{"formula": "Ir2 Pd3", "sg": "#12", "xc": "DFT (r2SCAN)", "length of lattice vector a [Å]": 4.751, "unit-cell edge length b [Å]": 2.747, "lattice constant c [Å]": 11.28, "crystallographic density Dx [g cm⁻³]": 16.03, "mean nearest-neighbor separation [Å]": 2.705, "average nearest-neighbor distance around Pd (CN = 12) [Å]": 2.756}
{"formula": "K2 Pt1", "sg": "#225", "xc": "RPA@r²SCAN", "formation energy from the elements [eV per atom]": -0.04}